Simulation summary

crystal & symmetry & case & functional & remark & result \\
\hline
CHCCCH adsorbed on Mo(110) & - & - & r2SCAN+rVV10//rev-vdW-DF2 & the same calculation in rev-vdW-DF2 missed its lab check & adsorbate binding energy (negative = attractive) -6.32 eV; formation energy (reference species: CH$_4$(g), H$_2$(g)) 3.41 eV \\
amorphous InGaZnO$_4$ & - & O atom (neighbours Ga at 1.96 Å (which has 4 O), In at 2.12 Å (5 O), Zn at 2.16 Å (4 O), In at 2.23 Å (5 O); 2.07 Å from the defect) at an O vacancy holding one H (charge -1; as H on metal; the missing O was bonded to 1 In, 2 Ga and 1 Zn; nearest metals Ga at 1.8 Å, Ga at 2.1 Å, In at 2.3 Å, Zn at 2.4 Å and In at 3.7 Å) & LAK ΔSCF on r2SCAN geometries & not checked against measurements; a learned potential made the glass; metals trap two of the electrons, and in HSE06 such forms are almost never as stable as charge +1; without the cell's charged background, about 0.2 eV higher per unit of positive charge & ΔE$_B$(O 1s) with respect to the pristine-film O average 0.58 eV \\
hydrogen-free silicon oxycarbide glass with 9 atomic percent carbon (simulated as Si$_{42}$C$_{10}$O$_{64}$) & - & one He atom, bottleneck geometry for a single cell: centre to nearest atom of the empty glass 2.43 Å, ring composition 9 Si and 9 O, shortest guest–glass separation He···O 2.46 Å & r2SCAN on r2SCAN+rVV10 geometries & not checked against measurements; the glass is a bond-switching model & permeation activation energy E$_P$ (maximum along the most favorable pathway through the glass, measured from the free gas) 0.11 eV; diffusion activation energy E$_D$ (maximum along the most favourable pathway through the glass, measured from the most stable site) 0.10 eV \\
a shorted capacitor of polar (Pca21) Hf0.5Zr0.5O2 (001) between Ti-ended TiN(111) electrodes & - & 8 cation planes thick, ordered alloy, rock-salt TiN strained to fit the film, abrupt single-domain model, polarization counted from cubic fluorite, with Ti in place of all the outermost cations at its top interface & TASK on r2SCAN+rVV10 geometries & not checked against measurements; sensitive to spin; such voltages were far off in lab checks, mostly with the wrong sign & internal bias voltage at zero displacement field (top minus bottom electron barrier height) 0.29 V \\
the gas-phase protolysis AlCl3 + H2O2 → Al(OOH)Cl2 + HCl & - & - & ωB97M-V//ωB97X-D3(BJ) & - & enthalpy change from reactants to products at 298 K 2.2 kJ/mol; reaction Gibbs free energy (T = 100 °C, p = 1 bar) 6.4 kJ/mol; reaction Gibbs free energy (T = 200 °C, p = 1 bar) 7.3 kJ/mol; reaction Gibbs free energy (T = 300 °C, p = 1 bar) 8.1 kJ/mol; reaction Gibbs free energy (T = 400 °C, p = 1 bar) 8.8 kJ/mol \\
decomposition of surface-bound CH$_3$CH$_2$CH$_2$CH to surface-bound CH$_3$CH$_2$CH$_2$C and hydrogen adatom on Ru(10$\bar{1}$1) & - & - & rev-vdW-DF2 & - & length of the breaking C-H bond in the transition state 1.44 Å; magnitude of the imaginary frequency at the transition state in the rigid-slab approximation 515 cm^-1; net charge on the adsorbate at the saddle point (Bader partitioning) -0.49 e; zero-point vibrational energy correction to the forward reaction barrier -0.12 eV \\
(0001) face of beta-Si$_3$N$_4$ bearing 6.0 NH$_2$ and 6.0 NH species per square nanometre & - & B atom (in BCl2H5HfN3; bonded to 2 N and 2 Cl) of the adsorbed product of the step Hf-N-H* + BCl3 → Hf-N-BCl2* + HCl (earlier: HfCl4 binds at N-H and loses Cl as HCl, then NH3 replaces the grafted group's Cl with NH2, releasing HCl (three times)), adsorbate coverage of 0.67 per nm² & HSE06 ΔSCF on r2SCAN+rVV10 geometries & its lab check passed, but had no case like this; the product may have lower forms & binding energy E$_b$ of the boron 1s level with respect to the vacuum level of the surface without adsorbates (calibrated to one measured line) 194.83 eV \\
HBr adsorbed on clean Si(100)-p(2×2) with tilted dimers, 5.1 molecules nm⁻² & - & removal of one surface atom as SiBr2(g), 1.18 nm² surface cell & RPBE//r2SCAN+rVV10 & not checked against measurements; a rebuilt layer, which a real surface needn't reach; an upper bound & ΔE$_{rem}$ (minimum over sites found, any ligands supplied by the surface) 1.98 eV \\
ZrCp(NMe2)3 adsorbed on amorphous SiO2 with 4.1 Si-CH3 per nm² & - & molecularly adsorbed at 0.69 per nm² & RPBE-D3//r2SCAN+rVV10 & not checked against measurements; one small patch, and a learned potential made the glass & electronic adsorption energy ΔE$_{ads}$, exothermic negative -0.86 eV \\
Si dangling bond (backed by three O) with added F near the interface of SiO2 on Si(001) & - & 3.1 Å from interface 1 on the amorphous SiO$_2$ side & HISS & one site in one model; the site was built around H, so may be tight; a lower structure may be missing; not checked against measurements & binding energy of F relative to a free F atom (positive if bound), charge state 0 before and after binding 7.17 eV; binding energy relative to an isolated F atom with the Fermi level at the Si valence band maximum (positive = bound) 6.74 eV; fluorine binding energy referenced to the free atom for a Fermi level in the middle of the silicon band gap (positive when bound) 7.17 eV; E$_{bind}$ (isolated F atom reference, E$_F$ = E$_{CBM}$(Si), > 0 if bound) 7.17 eV \\
Zr_Ru substitutional defect in amorphous Ru$_{50}$Ta$_{50}$ & - & arithmetic mean over sites & r2SCAN meta-GGA & not checked against measurements; a learned potential made the glass; only 2 sites gave a value; sites were chosen for an easy hop of the host's atom & E$_m$ into a neighbouring V_Ru 0.14 eV \\
bare W(110) surface & - & Cl atom (bonded to 3 W of the surface) of the adsorbed product of the step MoO2Cl2 → MoO2Cl* + Cl*, adsorbate coverage of 0.88 per nm² & RPBE ΔSCF on r2SCAN+rVV10 geometries & not checked against measurements; the product may have lower forms & ΔBE(Cl 2p3/2) vs. Cl bonded to Mo in MoO$_2$Cl$_2$(g) (adsorbate-free surface work function Φ added) -2.16 eV \\
amorphous ternary oxide containing gallium and zinc in a mole ratio of 1 to 2 & - & O atom (neighbours Ga at 1.83 Å (which has 4 O), Ga at 1.94 Å (5 O), Zn at 2.05 Å (5 O); H at 2.29 Å; 2.29 Å from the defect) at interstitial H (charge 0; as H on metal; nearest metals Zn at 1.7 Å, Ga at 1.9 Å, Ga at 2.7 Å, Zn at 2.9 Å and Ga at 2.9 Å) & LAK on r2SCAN geometries & a learned potential made the glass; the structure isn't a minimum in HSE06; this form is never the stable one in HSE06 & ¹⁷O Fermi contact term -34.2 MHz; smallest-magnitude ¹⁷O A-tensor principal component -14.1 MHz; ¹⁷O hyperfine tensor eigenvalue of second-largest magnitude -14.5 MHz; ¹⁷O hyperfine coupling A$_{zz}$ (largest-magnitude principal value) -74.0 MHz \\
monoclinic ordered Hf$_{0.5}$Zr$_{0.5}$O$_2$ & Pc & point defect Al$_{\mathrm{Hf}}$, polar orthorhombic phase, Hf and Zr in alternate (001) planes, charge +1, spin 1, about C1 symmetry & HSE06 hybrid DFT & a lower, rearranged state exists & spin population summed over all Al atoms -0.01 electrons; spin population summed over all Hf atoms -0.03 electrons; spin population summed over all O atoms 2.06 electrons; spin population summed over all Zr atoms -0.03 electrons \\
am-HfO$_2$ with a surface OH concentration of 6.7 per nm² & - & surface Hf atom (bonded to 6 O, and to N of the adsorbate; 3.2 Å below the adsorbate-free surface's top heavy atom) beside intact adsorbed NH3, adsorbate coverage of 0.84 per nm² & r2SCAN ΔSCF on r2SCAN+rVV10 geometries & its lab check passed, but had no case like this; one small patch, and a learned potential made the glass; less sure for a transition metal in a compound & XPS chemical shift of Hf 4f7/2 from the substrate component 0.24 eV; initial-state term of ΔE$_B$(Hf 4f7/2) relative to the substrate line 0.13 eV; relaxation contribution to the Hf 4f7/2 chemical shift with respect to the substrate peak 0.11 eV \\
bare W(110) vs. a-SiO$_2$ (4.1 OH/nm²) & - & initial uptake of isopropoxodimethylaluminium after the inhibitor bis(dimethylamino)dimethylsilane (100 Pa; a full layer wherever it stays), under 10 Pa of precursor & transition-state theory on optB88-vdW//r2SCAN+rVV10 (no better than guessing on published processes) & r2SCAN+rVV10 missed its lab check on sticking probabilities; first steps on ideal surfaces, not a film's selectivity; one patch of a glass that a learned potential made; the limits are for a further step that takes 1 s or no time; the reference surface relaxed to a lower form; the slab has a lower form; this approach missed its lab check on selectivity; uptake on SiO2 is rough; uptake on W(110) is rough & lower bound on log10 of the ratio of uptake rates, W(110) to SiO$_2$, at 150 °C -10.4; lower bound on log10 of the ratio of uptake rates, W(110) to SiO$_2$, at 250 °C -11.6; lower bound on log10 of the ratio of uptake rates, W(110) to SiO$_2$, at 350 °C -11.8; upper bound of log_10(r_W(110)/r_SiO$_2$), r = uptake rate, at 150 °C -8.6; upper bound of log_10(r_W(110)/r_SiO$_2$), r = uptake rate, at 250 °C -7.7; upper bound of log_10(r_W(110)/r_SiO$_2$), r = uptake rate, at 350 °C -6.4 \\
gaseous ZrCl4(NMe3) & - & name: tetrachloro(trimethylamine)zirconium & ωB97X-D3(BJ) & - & net atomic charge of zirconium in the Hirshfeld scheme 0.56 e; Hirshfeld charge q(Cl) per atom -0.19 e; Hirshfeld charge on the trimethylamine ligand 0.21 e \\
diamond-cubic Ge & Fd-3m & interstitial Ti, net spin 2 μB at charge +2 and 3 μB at charge +1 & HSE06 hybrid DFT & such values missed their lab check & Franck–Condon energy E$_{FC}$ in final charge state +2, from the ground-state geometry of initial charge state +1 0.06 eV; Huang–Rhys factor S for relaxation in charge state +2 from the geometry of charge state +1 3.8; energy of the effective phonon mode at charge +2, 1D configuration coordinate for the +2/+1 transition 14 meV; Franck–Condon energy E$_{FC}$ in final charge state +1, from the ground-state geometry of initial charge state +2 0.06 eV; Huang–Rhys factor S for relaxation in charge state +1 from the geometry of charge state +2 3.7; energy of the effective phonon mode at charge +1, 1D configuration coordinate for the +2/+1 transition 15 meV \\
dissociation of H from adsorbed SiH$_3$OC(CH$_3$)(CHC(CH$_3$)(O)), leaving SiH$_2$OC(CH$_3$)(CHC(CH$_3$)(O))* with H* also adsorbed, at Ir(111) & - & - & harmonic transition-state theory on optB88-vdW//rev-vdW-DF2 & the same calculation in rev-vdW-DF2 missed its lab check on barriers; the barrier may be far too high, as the path may not begin at the reactant's lowest pose; it probably has a faster way to split; no saddle was found on the path; further bonds break past the saddle & log10 of the reactive sticking probability at 300 °C 0.0 \\
elementary step Si$_2$H$_6$_ad → 2 SiH$_3$_ad on Rh(111) with a Cl precoverage of 4.0 × 10¹⁴ atoms/cm² & - & surface cell area 1.01 nm² & optB88-vdW//rev-vdW-DF2 & not checked against measurements; it may split as it lands; an adsorbed state may be short-lived & reaction energy for separately adsorbed reactants and products -2.85 eV \\
the gas-phase dissociative ionization e⁻ + RuH2(CO)4 → RuH2(CO)3 + CO⁺ + 2 e⁻ & - & - & PBE0-D3(BJ)//ωB97X-D3(BJ) & not checked against measurements & thermodynamic threshold energy at 0 K 15.64 eV \\
Lu- and Nb-codoped o-Hf$_{0.5}$Zr$_{0.5}$O$_2$ (Pca2₁), Lu at 12.5% and Nb at 12.5% of the cation sublattice & - & fully relaxed, one Hf$_{12}$Zr$_{12}$Lu$_4$Nb$_4$O$_{64}$ special quasirandom structure (SQS), single-domain, x_1 along the long axis and x_3 along P, with P referenced to fluorite & r2SCAN+rVV10 & not checked against measurements & C$_{11}$ 356 GPa; C$_{22}$ 381 GPa; C$_{33}$ 369 GPa; C$_{23}$ 123 GPa; C$_{13}$ 102 GPa; C$_{12}$ 135 GPa \\
Al$_{0.67}$Sc$_{0.33}$N (wurtzite), Y content 8.33% of cation sites & - & (0001) film, -2% biaxial strain, one Al$_{28}$Sc$_{16}$Y$_4$N$_{48}$ SQS & r2SCAN+rVV10 & - & effective coordination number of N 3.7; average bond length of N 1.956 Å \\
intermediate in the aqueous cleavage of the Si-O bond of Si(NH2)(OH)2-OSiH3 (a cluster model of silicon oxynitride) by HF with H3O⁺ & - & 3 further explicit waters, etchant at 1 mol/L, its parts already together, associative path; at this point: adduct & B3LYP-D4/C-PCM & - & length of the Si–O bond to the leaving group 1.654 Å; silicon–fluorine distance in the new bond 1.707 Å; angle θ between the newly formed bond and the bond to the leaving group (LG) 94 degrees \\
amorphous In-Ga-Zn-O (In:Ga:Zn = 1:2:1) & - & Ga atom (bonded to 4 O at 1.83 to 1.85 Å), quenched, defect-free, sample ID 1 & r2SCAN meta-GGA & such values missed their lab check; a learned potential made the glass & ⁷¹Ga C_Q 11.1 MHz; asymmetry η$_Q$ of the quadrupole coupling tensor 0.74 \\
beta-Ga2O3 & C2/m & N on O's site, threefold (two tetrahedral Ga neighbors) O site, neutral, 1 unpaired electron, 1e20 defects/cm³ & HSE06 (partly with r2SCAN force constants) + T-matrix and Boltzmann transport & the same calculation in r2SCAN missed its lab check; leaves out scattering by the defect's spin or reorientation; the longest shear waves are probably too slow & mean phonon relaxation rate due to defect scattering at 1 THz 0.021 ns⁻¹ \\
reactant-side complex along the gas-phase abstraction path from AlH(CH$_3$)$_2$ + CH$_3$ to AlH(CH$_2$)(CH$_3$) + CH$_4$ & - & doublet spin state & PW6B95-D3(BJ)//ωB97X-D3(BJ) & not checked against measurements & enthalpy at 298 K with respect to the infinitely separated reactants -29.3 kJ/mol \\
gas-phase reaction e + GeFBr$_2$ → GeBr$_2$ + F⁺ + 2e & - & - & B2GP-PLYP-D3(BJ)//ωB97X-D3(BJ) & not checked against measurements & thermodynamic threshold energy at 0 K 20.62 eV \\
bare m-ZrO$_2$($\bar{1}$11) surface & - & ordered monolayer of the carboxylic acid C7H6O2 (R-COOH → RCOO* + H*, R = phenyl, H* on a surface anion), surface density 2.25 molecules per nm², 1 in each cell & optB88-vdW on rev-vdW-DF2 geometries & not checked against measurements & ΔE$_{rxn}$ per molecule (vs uncoated surface + gas, negative if favourable) -2.85 eV \\
NH adsorbed on the clean Cu(111) surface & - & molecularly adsorbed at 1.14 per nm² & vdW-DF2 & - & length of the shortest adsorbate-to-surface N-Cu bond 1.94 Å \\
the gas-phase abstraction SiH(N(CH3)2)3 + H → Si(N(CH3)2)3 + H2 & - & - & ωB97X-D3(BJ) & - & ΔS‡(298 K, 1 bar) relative to separated reactants on the doublet surface -77.4 J/(mol K); ZPE contribution to ΔH‡ relative to the separated reactants on the doublet surface -3.1 kJ/mol \\
loss of I⁻ from BClI on gas-phase electron attachment to leave neutral BCl & - & - & ωB97M-V//ωB97X-D3(BJ) & not checked against measurements & thermodynamic threshold energy at 0 K -1.24 eV \\